Relaxed structures from a DFT study of these cases:
- MoF6 adsorbed on a full inhibitor layer of ethanol (bound by EtOH → C2H5O* + ½ H2; 6.7 per nm²) on bare W(110)
- the reaction MoF6 → MoF5* + F* at a full inhibitor layer of ethanol (bound by EtOH → C2H5O* + ½ H2; 6.7 per nm²) on bare W(110)
- the reaction MoF6 → MoF6* (between the inhibitors) at a full inhibitor layer of ethanol (bound by EtOH → C2H5O* + ½ H2; 6.7 per nm²) on bare W(110)
- the reaction [C2H5O]* + MoF6 → F* + [C2H5O]MoF5 at a full inhibitor layer of ethanol (bound by EtOH → C2H5O* + ½ H2; 6.7 per nm²) on bare W(110)
- MoF6 adsorbed on a full inhibitor layer of ethanol (bound by EtOH → C2H5O* + ½ H2; 6.7 per nm²), less one molecule per cell, on bare W(110)
- the reaction [C2H5O]* + MoF6 → F* + [C2H5O]MoF5* at a full inhibitor layer of ethanol (bound by EtOH → C2H5O* + ½ H2; 6.7 per nm²), less one molecule per cell, on bare W(110)
- the reaction MoF6 → MoF5* + F* at a full inhibitor layer of ethanol (bound by EtOH → C2H5O* + ½ H2; 6.7 per nm²), less one molecule per cell, on bare W(110)

They can include metastable forms and reference structures, such as a clean host or a free molecule. Learned potentials proposed many of the starting structures, and made any amorphous part.

A slab (C18H45O9W84), relaxed in r2SCAN+rVV10 with the first 42 atoms held:
156
Lattice="12.9382 0 0 -5.9863 11.47 0 0 0 25" pbc="T T F"
W 3.862 0.273 6
W 11.586 0.819 6
W 6.373 1.365 6
W 1.159 1.912 6
W 8.883 2.458 6
W 3.669 3.004 6
W -1.545 3.55 6
W 6.179 4.096 6
W 0.965 4.643 6
W 8.69 5.189 6
W 3.476 5.735 6
W -1.738 6.281 6
W 5.986 6.827 6
W 0.772 7.374 6
W 8.497 7.92 6
W 3.283 8.466 6
W -1.931 9.012 6
W 5.793 9.558 6
W 0.579 10.104 6
W -4.635 10.651 6
W 3.09 11.197 6
W 0 0 8.235
W 7.724 0.546 8.235
W 2.51 1.092 8.235
W 10.235 1.639 8.235
W 5.021 2.185 8.235
W -0.193 2.731 8.235
W 7.531 3.277 8.235
W 2.317 3.823 8.235
W 10.042 4.37 8.235
W 4.828 4.916 8.235
W -0.386 5.462 8.235
W 7.338 6.008 8.235
W 2.124 6.554 8.235
W -3.09 7.101 8.235
W 4.635 7.647 8.235
W -0.579 8.193 8.235
W 7.145 8.739 8.235
W 1.931 9.285 8.235
W -3.283 9.832 8.235
W 4.441 10.378 8.235
W -0.772 10.924 8.235
W 5.988 6.828 10.445
W 3.864 0.275 10.506
W 11.59 0.83 10.466
W 6.371 1.368 10.469
W 1.162 1.921 10.483
W 8.892 2.484 10.464
W 3.676 3.009 10.503
W -1.537 3.558 10.47
W 6.181 4.089 10.477
W 0.977 4.659 10.475
W 8.709 5.203 10.477
W 3.492 5.745 10.467
W -1.742 6.285 10.461
W 0.771 7.374 10.479
W 8.512 7.928 10.494
W 3.275 8.458 10.454
W -1.931 9.02 10.494
W 5.78 9.538 10.492
W 0.567 10.103 10.466
W -4.64 10.659 10.488
W 3.092 11.205 10.456
W 7.761 0.569 12.546
W 2.45 1.063 12.604
W -0.225 2.7 12.62
W 7.496 3.223 12.633
W 4.839 4.974 12.575
W -0.428 5.445 12.628
W 7.396 6.03 12.628
W 2.176 6.581 12.618
W -0.502 8.16 12.627
W 7.128 8.641 12.569
W 1.983 9.369 12.624
W 4.357 10.336 12.592
W 0.045 0.098 12.702
W 10.288 1.662 12.655
W 2.331 3.965 12.71
W 10.046 4.395 12.678
W -3.033 7.135 12.697
W -0.804 10.937 12.698
W 5.116 2.219 12.778
W -3.169 9.857 12.759
W 4.686 7.696 12.891
O 3.189 2.424 14.027
O -5.217 9.995 14.035
O 0.519 4.008 14.11
O 8.249 4.557 14.096
O 1.288 7.971 14.061
O 10.95 0.12 14.155
O 5.285 0.772 14.389
O -3.045 8.405 14.386
O 4.624 7.781 14.836
H 7.124 0.228 15.146
H -1.158 7.98 15.105
H 9.331 0.234 15.396
C 6.273 0.877 15.414
H 6.644 1.905 15.429
C -2.097 8.452 15.443
C 7.538 9.79 15.445
C 10.403 0.021 15.481
C 3.102 2.286 15.457
C 0.349 3.998 15.542
H -1.766 4.305 15.505
H 6.817 4.514 15.534
C 7.907 4.603 15.496
C 1.508 7.754 15.472
H -0.841 5.788 15.638
H 6.383 7.054 15.602
H 2.492 7.29 15.569
H 6.467 9.873 15.644
H 3.533 1.319 15.703
H 2.045 2.261 15.71
H 8.603 2.585 15.743
H 7.85 8.767 15.66
H -1.864 9.499 15.662
H 3.433 4.383 15.813
H 4.989 5.992 15.768
H 0.741 7.048 15.805
C 5.306 7.044 15.821
H 4.523 10.454 15.821
H 1.116 0.335 15.946
H 0.28 2.954 15.861
H 4.884 3.395 15.939
H 8.181 5.6 15.857
H 2.262 9.703 15.926
H 11.027 2.001 15.987
H 1.248 4.448 15.973
C -0.882 4.748 15.967
H 0.502 9.554 16.047
H -3.533 10.667 16.064
C 3.814 3.418 16.156
C 1.447 9.047 16.235
C -4.602 10.791 16.242
C 8.574 3.518 16.311
C 11.073 0.999 16.416
H -2.881 6.702 16.415
H 12.117 0.739 16.585
H 9.593 3.779 16.588
C -2.616 7.731 16.669
H -0.819 11.036 16.744
C 5.733 0.498 16.782
H -0.979 4.718 17.056
H -3.498 8.226 17.079
H 5.086 1.274 17.191
H 3.667 3.34 17.237
H 8.005 3.351 17.23
C 5.029 7.606 17.203
H 5.373 8.641 17.28
H 1.536 8.853 17.308
H -4.803 10.667 17.31
H 10.556 1.006 17.379
H 3.96 7.588 17.426
H -1.845 7.707 17.444
H 6.569 0.358 17.474
H 5.548 7.016 17.963

A slab (C18F6H45MoO9W84, net moment 1 μB), relaxed in r2SCAN+rVV10 with the first 42 atoms held:
163
Lattice="12.9382 0 0 -5.9863 11.47 0 0 0 27.5" pbc="T T F"
W 3.862 0.273 6
W 11.586 0.819 6
W 6.373 1.365 6
W 1.159 1.912 6
W 8.883 2.458 6
W 3.669 3.004 6
W -1.545 3.55 6
W 6.179 4.096 6
W 0.965 4.643 6
W 8.69 5.189 6
W 3.476 5.735 6
W -1.738 6.281 6
W 5.986 6.827 6
W 0.772 7.374 6
W 8.497 7.92 6
W 3.283 8.466 6
W -1.931 9.012 6
W 5.793 9.558 6
W 0.579 10.104 6
W -4.635 10.651 6
W 3.09 11.197 6
W 0 0 8.235
W 7.724 0.546 8.235
W 2.51 1.092 8.235
W 10.235 1.639 8.235
W 5.021 2.185 8.235
W -0.193 2.731 8.235
W 7.531 3.277 8.235
W 2.317 3.823 8.235
W 10.042 4.37 8.235
W 4.828 4.916 8.235
W -0.386 5.462 8.235
W 7.338 6.008 8.235
W 2.124 6.554 8.235
W -3.09 7.101 8.235
W 4.635 7.647 8.235
W -0.579 8.193 8.235
W 7.145 8.739 8.235
W 1.931 9.285 8.235
W -3.283 9.832 8.235
W 4.441 10.378 8.235
W -0.772 10.924 8.235
W 3.281 8.472 10.438
W 3.858 0.273 10.505
W 11.585 0.822 10.465
W 6.381 1.386 10.478
W 1.161 1.915 10.488
W 8.883 2.475 10.457
W 3.677 3.011 10.489
W -1.54 3.552 10.466
W 6.187 4.096 10.484
W 0.968 4.657 10.464
W 8.704 5.195 10.479
W 3.495 5.759 10.481
W -1.731 6.306 10.458
W 5.994 6.829 10.453
W 0.778 7.386 10.475
W 8.508 7.924 10.499
W -1.927 9.017 10.493
W 5.771 9.534 10.507
W 0.562 10.107 10.468
W -4.639 10.652 10.495
W 3.087 11.204 10.467
W 7.757 0.603 12.553
W 2.444 1.061 12.62
W -0.214 2.7 12.61
W 10.113 4.373 12.567
W 4.837 4.969 12.566
W -0.315 5.502 12.634
W 2.208 6.565 12.574
W 7.116 8.643 12.578
W 1.932 9.363 12.64
W 4.341 10.339 12.594
W -0.837 10.957 12.644
W 0.024 0.1 12.71
W 10.283 1.679 12.651
W 5.086 2.25 12.748
W 7.511 3.293 12.713
W 2.37 3.918 12.709
W 7.404 6.023 12.673
W -3.058 7.083 12.686
W -0.494 8.144 12.677
W -3.177 9.832 12.755
W 4.675 7.691 12.941
O 3.225 2.416 14.034
O 0.545 4.024 14.032
O -5.167 10.003 14.013
O 11.01 0.134 14.119
O 5.386 0.756 14.304
O 0.806 8.759 14.291
O 7.445 4.649 14.35
O -3.031 8.363 14.352
O 4.73 7.633 14.833
H 7.241 0.069 14.926
H 1.998 7.161 14.946
H 9.358 5.038 15.025
H -1.226 7.724 15.101
C 6.445 0.763 15.274
H 6.862 1.77 15.318
C 8.351 4.835 15.438
H 6.61 7.131 15.448
C 1.339 7.956 15.361
C -2.062 8.357 15.42
C 10.547 0.043 15.493
H 9.464 0.202 15.465
C 3.324 2.378 15.495
C 0.422 4.036 15.495
H -1.722 4.071 15.519
H -1.675 9.373 15.543
C 7.677 9.885 15.454
H 5.27 3.303 15.596
H -0.967 5.671 15.611
H 3.664 1.375 15.739
H 3.9 4.429 15.667
H 7.967 8.865 15.704
H 6.626 10.018 15.707
H 1.339 0.439 15.815
H 0.499 2.999 15.821
C 5.577 7.041 15.815
H 2.975 9.256 15.776
H 4.734 10.489 15.835
H 2.324 2.52 15.894
H 8.713 2.76 15.857
C -0.882 4.631 15.934
H 1.274 4.605 15.864
H 5.345 5.973 15.869
H 0.524 7.446 15.88
H -3.334 10.734 15.897
H 11.05 2.066 15.989
C 4.257 3.447 15.982
H 8.045 5.744 15.966
C -4.386 10.899 16.137
C 2.114 8.839 16.298
H 12.301 0.892 16.424
C 11.226 1.059 16.37
C 8.376 3.658 16.381
C 5.967 0.328 16.64
H -3.038 6.813 16.555
H -0.486 10.812 16.603
C -2.62 7.808 16.71
H 1.474 9.648 16.652
H 7.39 3.478 16.815
H -0.923 4.609 17.024
F 2.692 5.866 16.95
H 5.258 1.043 17.058
H 4.277 3.452 17.075
H -3.389 8.452 17.138
H 5.61 8.751 17.145
H 9.073 3.86 17.199
C 5.418 7.676 17.174
H 2.456 8.274 17.162
H -4.514 10.836 17.22
H 6.819 0.273 17.322
H 10.822 0.998 17.383
H -1.808 7.716 17.437
H 4.424 7.509 17.581
H 6.136 7.225 17.864
F 1.513 3.779 18.115
F 0.429 6.293 18.149
Mo 2.064 5.514 18.722
F 3.761 4.799 19.043
F 2.712 7.224 19.221
F 1.273 5.229 20.361

A slab (C18F6H45MoO9W84), relaxed in r2SCAN+rVV10 with the first 42 atoms held:
163
Lattice="12.9382 0 0 -5.9863 11.47 0 0 0 27.5" pbc="T T F"
W 3.862 0.273 6
W 11.586 0.819 6
W 6.373 1.365 6
W 1.159 1.912 6
W 8.883 2.458 6
W 3.669 3.004 6
W -1.545 3.55 6
W 6.179 4.096 6
W 0.965 4.643 6
W 8.69 5.189 6
W 3.476 5.735 6
W -1.738 6.281 6
W 5.986 6.827 6
W 0.772 7.374 6
W 8.497 7.92 6
W 3.283 8.466 6
W -1.931 9.012 6
W 5.793 9.558 6
W 0.579 10.104 6
W -4.635 10.651 6
W 3.09 11.197 6
W 0 0 8.235
W 7.724 0.546 8.235
W 2.51 1.092 8.235
W 10.235 1.639 8.235
W 5.021 2.185 8.235
W -0.193 2.731 8.235
W 7.531 3.277 8.235
W 2.317 3.823 8.235
W 10.042 4.37 8.235
W 4.828 4.916 8.235
W -0.386 5.462 8.235
W 7.338 6.008 8.235
W 2.124 6.554 8.235
W -3.09 7.101 8.235
W 4.635 7.647 8.235
W -0.579 8.193 8.235
W 7.145 8.739 8.235
W 1.931 9.285 8.235
W -3.283 9.832 8.235
W 4.441 10.378 8.235
W -0.772 10.924 8.235
W 6.382 1.329 10.426
W 3.846 0.282 10.469
W 11.584 0.826 10.543
W 1.15 1.919 10.543
W 8.876 2.433 10.471
W 3.654 3.005 10.473
W -1.568 3.557 10.456
W 6.185 4.081 10.451
W 0.931 4.626 10.452
W 8.697 5.202 10.477
W 3.496 5.753 10.473
W -1.75 6.296 10.451
W 5.991 6.829 10.46
W 0.762 7.368 10.452
W 8.51 7.927 10.459
W 3.298 8.459 10.457
W -1.943 9.024 10.48
W 5.786 9.536 10.488
W 0.575 10.101 10.483
W -4.637 10.678 10.501
W 3.097 11.181 10.518
W 2.133 6.501 12.517
W 5.116 2.167 12.597
W 7.548 3.192 12.564
W 9.983 4.43 12.61
W 4.839 4.884 12.644
W -0.42 5.481 12.625
W 7.367 6.087 12.58
W -0.544 8.133 12.637
W 7.068 8.704 12.573
W 1.943 9.174 12.643
W 7.706 0.543 12.711
W 10.23 1.629 12.725
W -0.404 2.844 12.735
W 2.312 3.869 12.677
W -3.086 7.19 12.705
W -3.224 9.862 12.674
W 4.345 10.205 12.671
W -0.78 10.912 12.663
W -5.955 11.438 12.71
W 2.625 1.005 12.826
W 4.605 7.591 13.037
F 1.268 2.515 13.91
O 8.194 4.56 14.001
O 9.434 0.182 14.06
O 11.986 1.398 14.131
O 6.356 10.032 14.193
O 0.797 8.53 14.302
O 0.378 11.281 14.328
O -0.46 4.42 14.399
O -3.321 8.49 14.377
F 5.708 2.245 14.714
Mo 3.964 3.234 14.675
F 5.115 4.881 14.768
F 3.018 1.388 14.897
F 2.352 4.434 14.873
H 2.045 7.019 14.947
O 4.676 7.444 14.895
H 0.318 6.687 15.086
C 1.071 7.463 15.218
H -1.451 8.484 15.232
H -1.552 5.87 15.335
H 7.255 8.554 15.305
C 8.042 4.384 15.432
C 7.038 9.621 15.419
H -4.943 10.147 15.436
H 2.667 10.397 15.439
C 3.32 11.272 15.446
H -2.201 4.251 15.515
C -1.264 4.827 15.508
C -2.455 8.865 15.452
H -2.4 9.958 15.453
C 11.987 1.575 15.576
H 7.032 4.016 15.617
H -0.329 9.902 15.633
H 8.758 3.615 15.731
C 0.159 10.863 15.69
H 11.46 2.505 15.764
H 9.3 6.052 15.822
H 7.585 6.442 15.759
H 4.293 10.919 15.774
H 1.001 0.711 15.907
H 7.864 1.339 15.867
H 11.379 0.768 15.958
H 3.452 6.267 16.036
H 0.972 2.456 16.113
C 8.31 5.699 16.097
H 1.123 10.68 16.148
H 4.346 0.497 16.224
C 4.186 7.065 16.169
C 8.777 0.925 16.297
C 0.396 1.547 16.253
H 9.507 1.726 16.392
C 5.348 0.305 16.595
F 4.051 3.277 16.644
H 3.675 7.943 16.581
H 0.524 4.978 16.688
C 1.08 7.912 16.665
H 5.295 9.349 16.664
C 6.27 9.831 16.7
H 5.818 1.266 16.789
C -0.524 4.711 16.83
H 5.62 5.607 16.846
C -2.902 8.391 16.823
H 1.757 8.749 16.832
H -2.666 7.343 17.004
H 0.081 8.208 16.99
H -3.973 8.53 16.968
H 6.156 10.876 16.969
C 5.239 6.58 17.142
H 8.243 5.612 17.184
H 6.062 7.283 17.247
H 8.546 0.554 17.299
H 0.221 1.416 17.326
H -0.553 3.709 17.252
H 1.406 7.08 17.292
H 6.839 9.361 17.507
H -0.968 5.396 17.558
H -2.382 8.986 17.578
H -0.725 11.243 17.55
H 4.762 6.465 18.119

A slab (C18F6H45MoO9W84, net moment 1.1 μB), relaxed in r2SCAN+rVV10 with the first 42 atoms held:
163
Lattice="12.9382 0 0 -5.9863 11.47 0 0 0 27.5" pbc="T T F"
W 3.862 0.273 6
W 11.586 0.819 6
W 6.373 1.365 6
W 1.159 1.912 6
W 8.883 2.458 6
W 3.669 3.004 6
W -1.545 3.55 6
W 6.179 4.096 6
W 0.965 4.643 6
W 8.69 5.189 6
W 3.476 5.735 6
W -1.738 6.281 6
W 5.986 6.827 6
W 0.772 7.374 6
W 8.497 7.92 6
W 3.283 8.466 6
W -1.931 9.012 6
W 5.793 9.558 6
W 0.579 10.104 6
W -4.635 10.651 6
W 3.09 11.197 6
W 0 0 8.235
W 7.724 0.546 8.235
W 2.51 1.092 8.235
W 10.235 1.639 8.235
W 5.021 2.185 8.235
W -0.193 2.731 8.235
W 7.531 3.277 8.235
W 2.317 3.823 8.235
W 10.042 4.37 8.235
W 4.828 4.916 8.235
W -0.386 5.462 8.235
W 7.338 6.008 8.235
W 2.124 6.554 8.235
W -3.09 7.101 8.235
W 4.635 7.647 8.235
W -0.579 8.193 8.235
W 7.145 8.739 8.235
W 1.931 9.285 8.235
W -3.283 9.832 8.235
W 4.441 10.378 8.235
W -0.772 10.924 8.235
W 6.38 1.331 10.428
W 6.186 4.081 10.45
W 3.847 0.282 10.466
W 11.584 0.826 10.541
W 1.149 1.92 10.541
W 8.875 2.433 10.471
W 3.653 3.002 10.472
W -1.568 3.556 10.456
W 0.933 4.624 10.453
W 8.696 5.201 10.477
W 3.497 5.753 10.472
W -1.75 6.294 10.451
W 5.991 6.829 10.457
W 0.762 7.368 10.451
W 8.509 7.926 10.457
W 3.297 8.458 10.459
W -1.943 9.022 10.479
W 5.785 9.535 10.49
W 0.575 10.102 10.483
W -4.635 10.68 10.501
W 3.096 11.181 10.519
W 2.138 6.501 12.519
W 5.113 2.17 12.604
W 7.541 3.196 12.57
W 9.983 4.427 12.611
W 4.843 4.884 12.64
W -0.423 5.479 12.625
W 7.363 6.085 12.581
W -0.546 8.131 12.636
W 7.071 8.704 12.571
W 1.941 9.172 12.647
W 7.706 0.542 12.711
W 10.23 1.63 12.723
W -0.398 2.841 12.734
W 2.307 3.871 12.673
W -3.087 7.185 12.705
W -3.222 9.858 12.67
W 4.341 10.205 12.672
W -0.782 10.911 12.658
W -5.962 11.44 12.703
W 2.631 1.002 12.838
W 4.609 7.59 13.031
F 1.276 2.506 13.912
O 8.192 4.564 14.003
O 9.435 0.184 14.06
O 11.986 1.4 14.131
O 6.357 10.031 14.19
O 0.792 8.524 14.302
O 0.384 11.267 14.32
O -0.47 4.418 14.397
O -3.324 8.487 14.375
F 5.698 2.22 14.718
Mo 3.939 3.212 14.723
F 2.32 4.46 14.842
F 5.068 4.891 14.757
F 3.007 1.31 14.898
H 2.039 7.014 14.948
O 4.681 7.451 14.889
H 0.313 6.681 15.085
C 1.065 7.458 15.218
H -1.455 8.486 15.23
H -1.565 5.869 15.328
H 7.265 8.563 15.306
C 8.021 4.388 15.431
C -2.459 8.866 15.449
C 7.041 9.629 15.417
H -2.406 9.96 15.449
H -4.943 10.161 15.432
H 2.673 10.396 15.439
C 3.322 11.274 15.446
H -2.214 4.25 15.51
C -1.277 4.827 15.504
C 11.984 1.58 15.575
H 7.006 4.027 15.603
H -0.327 9.897 15.63
H 8.727 3.614 15.738
C 0.165 10.856 15.685
H 11.451 2.508 15.759
H 9.286 6.048 15.836
H 7.573 6.448 15.757
H 4.297 10.925 15.774
H 1 0.724 15.92
H 7.862 1.338 15.861
H 11.379 0.771 15.959
H 3.444 6.282 16.024
H 0.964 2.47 16.113
C 8.29 5.701 16.1
H 1.129 10.67 16.14
H 4.359 0.495 16.228
C 4.182 7.077 16.16
C 8.774 0.927 16.295
C 0.391 1.561 16.257
H 9.503 1.729 16.392
C 5.361 0.299 16.595
H 3.673 7.958 16.568
F 4.029 3.276 16.68
H 0.51 4.974 16.684
C 1.073 7.904 16.666
H 5.299 9.353 16.661
C 6.273 9.836 16.698
H 5.837 1.256 16.792
C -0.539 4.714 16.827
H 5.606 5.612 16.84
C -2.906 8.392 16.821
H 1.749 8.742 16.834
H -2.672 7.344 17
H 0.073 8.199 16.991
H -3.976 8.534 16.967
H 6.158 10.881 16.969
C 5.227 6.585 17.138
H 8.213 5.613 17.187
H 6.053 7.285 17.248
H 8.541 0.556 17.296
H 0.212 1.436 17.33
H -0.573 3.714 17.253
H 1.4 7.072 17.291
H 6.843 9.366 17.504
H -0.711 11.233 17.548
H -0.98 5.403 17.552
H -2.383 8.986 17.575
H 4.745 6.469 18.112

A slab (C18F6H45MoO9W84), relaxed in r2SCAN+rVV10 with the first 42 atoms held:
163
Lattice="12.9382 0 0 -5.9863 11.47 0 0 0 27.5" pbc="T T F"
W 3.862 0.273 6
W 11.586 0.819 6
W 6.373 1.365 6
W 1.159 1.912 6
W 8.883 2.458 6
W 3.669 3.004 6
W -1.545 3.55 6
W 6.179 4.096 6
W 0.965 4.643 6
W 8.69 5.189 6
W 3.476 5.735 6
W -1.738 6.281 6
W 5.986 6.827 6
W 0.772 7.374 6
W 8.497 7.92 6
W 3.283 8.466 6
W -1.931 9.012 6
W 5.793 9.558 6
W 0.579 10.104 6
W -4.635 10.651 6
W 3.09 11.197 6
W 0 0 8.235
W 7.724 0.546 8.235
W 2.51 1.092 8.235
W 10.235 1.639 8.235
W 5.021 2.185 8.235
W -0.193 2.731 8.235
W 7.531 3.277 8.235
W 2.317 3.823 8.235
W 10.042 4.37 8.235
W 4.828 4.916 8.235
W -0.386 5.462 8.235
W 7.338 6.008 8.235
W 2.124 6.554 8.235
W -3.09 7.101 8.235
W 4.635 7.647 8.235
W -0.579 8.193 8.235
W 7.145 8.739 8.235
W 1.931 9.285 8.235
W -3.283 9.832 8.235
W 4.441 10.378 8.235
W -0.772 10.924 8.235
W 8.884 2.442 10.434
W -1.745 6.301 10.442
W 3.884 0.3 10.494
W 11.581 0.802 10.476
W 6.36 1.345 10.483
W 1.16 1.931 10.459
W 3.674 3.008 10.517
W -1.556 3.548 10.465
W 6.175 4.084 10.485
W 0.958 4.658 10.469
W 8.689 5.189 10.469
W 3.484 5.747 10.48
W 5.996 6.834 10.47
W 0.779 7.38 10.466
W 8.489 7.906 10.464
W 3.29 8.45 10.5
W -1.917 9.033 10.48
W 5.781 9.525 10.52
W 0.578 10.079 10.481
W -4.642 10.647 10.463
W 3.086 11.163 10.47
W 7.71 0.51 12.521
W 10.034 4.38 12.546
W 0.064 0.101 12.603
W 2.43 1.066 12.614
W -0.299 2.711 12.646
W 7.55 3.223 12.627
W 4.875 4.9 12.602
W -0.421 5.497 12.636
W -3.129 7.101 12.627
W -0.624 8.139 12.606
W -3.294 9.914 12.562
W 10.239 1.654 12.66
W 2.274 3.834 12.658
W 7.38 5.989 12.661
W 2.103 6.551 12.697
W 7.177 8.651 12.713
W 2.005 9.279 12.739
W 4.386 10.375 12.717
W 5.129 2.148 12.803
W 4.679 7.537 12.817
W -0.792 10.939 12.821
O 6.242 10.214 14.006
O 2.694 2.44 14.151
O -4 8.781 14.195
O 10.139 0.342 14.301
F 4.984 3.683 14.316
O -0.246 4.09 14.259
O 7.478 4.582 14.259
F 2.202 5.239 14.35
O -0.714 9.344 14.277
O 5.008 0.824 14.444
F 1.821 9.036 14.722
H 8.127 0.265 14.769
O 5.015 7.686 14.846
H 10.99 3.381 15.169
Mo 3.033 7.233 15.165
C 9.113 0.193 15.278
H 6.672 1.653 15.321
H 1.073 1.917 15.263
H 9.198 4.263 15.34
H 6.982 7.447 15.274
H -2.7 9.893 15.347
C 2.125 2.156 15.445
H -0.057 7.741 15.355
C -3.712 9.498 15.432
C -1.005 3.871 15.458
C 8.223 4.751 15.467
H 5.994 6 15.453
H -1.755 8.111 15.541
C -0.762 8.555 15.491
C 6.09 10.203 15.465
H -4.371 10.363 15.452
C 5.881 0.941 15.578
H -1.821 5.845 15.6
H 8.423 5.819 15.603
H 11.974 0.875 15.67
C 6.023 7.069 15.656
H 5.066 9.912 15.675
H 3.162 10.653 15.691
H 0.355 11.435 15.735
H 2.625 1.245 15.786
H 6.728 9.4 15.812
H 9.197 2.236 15.913
H -0.445 3.157 16.07
F 3.839 5.773 16.07
C 12.441 0.021 16.155
H 0.576 0.187 16.2
H 1.609 4.107 16.234
C -1.249 5.149 16.219
F 1.475 6.837 16.189
C 9.215 1.24 16.354
C 2.269 3.271 16.448
H 7.303 3.116 16.52
H 3.28 3.668 16.467
H -0.309 5.623 16.501
H -3.4 7.665 16.543
F 3.372 8.635 16.453
H 4.785 2.417 16.692
C 7.483 4.178 16.655
C -3.86 8.647 16.673
C 5.154 1.402 16.815
H 6.517 4.66 16.803
C -0.42 9.286 16.762
H 0.62 9.61 16.758
H 10.133 1.126 16.929
H -1.077 10.137 16.949
H 8.375 1.14 17.044
H 8.042 8.499 16.961
H 4.315 0.746 17.056
H -1.826 4.928 17.122
C 5.886 7.327 17.146
H 6.091 11.426 17.185
H 2.027 2.873 17.439
H 5.859 8.387 17.395
H 4.986 6.87 17.544
H -3.351 9.143 17.503
H 8.084 4.31 17.559
H 6.747 6.876 17.645
H -0.536 8.576 17.585
H 5.842 1.385 17.664

A slab (C18F6H45MoO9W84, net moment 1.5 μB), relaxed in r2SCAN+rVV10 with the first 42 atoms held:
163
Lattice="12.9382 0 0 -5.9863 11.47 0 0 0 27.5" pbc="T T F"
W 3.862 0.273 6
W 11.586 0.819 6
W 6.373 1.365 6
W 1.159 1.912 6
W 8.883 2.458 6
W 3.669 3.004 6
W -1.545 3.55 6
W 6.179 4.096 6
W 0.965 4.643 6
W 8.69 5.189 6
W 3.476 5.735 6
W -1.738 6.281 6
W 5.986 6.827 6
W 0.772 7.374 6
W 8.497 7.92 6
W 3.283 8.466 6
W -1.931 9.012 6
W 5.793 9.558 6
W 0.579 10.104 6
W -4.635 10.651 6
W 3.09 11.197 6
W 0 0 8.235
W 7.724 0.546 8.235
W 2.51 1.092 8.235
W 10.235 1.639 8.235
W 5.021 2.185 8.235
W -0.193 2.731 8.235
W 7.531 3.277 8.235
W 2.317 3.823 8.235
W 10.042 4.37 8.235
W 4.828 4.916 8.235
W -0.386 5.462 8.235
W 7.338 6.008 8.235
W 2.124 6.554 8.235
W -3.09 7.101 8.235
W 4.635 7.647 8.235
W -0.579 8.193 8.235
W 7.145 8.739 8.235
W 1.931 9.285 8.235
W -3.283 9.832 8.235
W 4.441 10.378 8.235
W -0.772 10.924 8.235
W 8.885 2.442 10.434
W -1.744 6.3 10.443
W 3.884 0.301 10.493
W 11.582 0.803 10.475
W 6.362 1.345 10.483
W 1.16 1.931 10.462
W 3.673 3.008 10.517
W -1.554 3.548 10.465
W 6.175 4.087 10.484
W 0.956 4.655 10.467
W 8.689 5.189 10.469
W 3.479 5.749 10.478
W 5.995 6.836 10.474
W 0.78 7.38 10.469
W 8.489 7.905 10.465
W 3.291 8.456 10.497
W -1.917 9.033 10.478
W 5.779 9.523 10.521
W 0.578 10.078 10.485
W -4.641 10.648 10.462
W 3.086 11.164 10.469
W 7.711 0.511 12.518
W 10.032 4.379 12.544
W 0.064 0.102 12.603
W 2.431 1.068 12.619
W -0.3 2.712 12.646
W 7.554 3.231 12.632
W 4.87 4.907 12.588
W -0.412 5.5 12.635
W -3.13 7.101 12.626
W -0.625 8.141 12.605
W -3.292 9.914 12.56
W 10.237 1.653 12.664
W 2.275 3.839 12.671
W 7.378 5.985 12.672
W 2.14 6.54 12.66
W 7.173 8.646 12.703
W 2.006 9.276 12.75
W 4.385 10.372 12.709
W 5.132 2.147 12.791
W 4.673 7.546 12.837
W -0.795 10.937 12.821
O 6.242 10.206 13.998
O 2.656 2.441 14.167
O -4.004 8.778 14.186
O 10.137 0.334 14.301
F 4.966 3.67 14.299
O -0.271 4.092 14.26
O 7.441 4.587 14.272
O -0.659 9.362 14.273
O 5.003 0.829 14.436
F 2.174 5.295 14.385
H 8.139 0.18 14.807
F 1.892 9.053 14.755
O 4.916 7.648 14.862
H 10.932 3.394 15.116
H 1.023 1.875 15.244
H 6.899 7.419 15.239
C 9.132 0.189 15.302
H 6.672 1.659 15.304
Mo 2.925 7.192 15.338
H -2.711 9.898 15.341
C 2.067 2.135 15.448
C -1.063 3.867 15.438
H 9.161 4.297 15.36
H -0.046 7.761 15.376
C -3.72 9.494 15.425
H -4.387 10.352 15.449
C 8.179 4.771 15.483
H 5.917 5.978 15.477
H -1.745 8.139 15.509
C -0.749 8.579 15.487
C 6.081 10.168 15.456
C 5.873 0.959 15.571
H 8.364 5.842 15.616
H -1.853 5.851 15.593
H 11.976 0.838 15.666
C 5.953 7.05 15.66
H 5.06 9.858 15.65
H 0.337 11.452 15.749
H 2.578 1.231 15.79
H 9.094 2.261 15.821
H 6.726 9.366 15.792
H 3.238 10.675 15.767
H -0.53 3.133 16.05
H 1.527 4.085 16.217
C -1.309 5.134 16.215
C 6.419 11.448 16.175
H 0.538 0.134 16.287
C 9.201 1.297 16.317
F 3.759 5.743 16.251
F 1.343 6.806 16.354
H 7.272 3.129 16.536
C 2.172 3.245 16.459
H 3.182 3.637 16.53
H -0.372 5.589 16.536
H -3.349 7.677 16.543
H 4.766 2.46 16.637
F 3.344 8.541 16.637
C 7.443 4.192 16.671
C -3.862 8.633 16.658
C 5.139 1.45 16.792
H 6.474 4.665 16.822
C -0.44 9.314 16.764
H 0.6 9.637 16.785
H 10.147 1.284 16.858
H 8.04 8.432 16.91
H -1.102 10.164 16.934
H 4.303 0.797 17.047
H 8.397 1.179 17.046
H -1.918 4.904 17.095
C 5.872 7.328 17.151
H 5.99 11.384 17.179
H 1.881 2.846 17.436
H 5.85 8.39 17.391
H -3.408 9.153 17.506
H 5.823 1.462 17.645
H 8.044 4.329 17.574
H 4.994 6.869 17.593
H 6.757 6.885 17.615
H -0.573 8.604 17.585
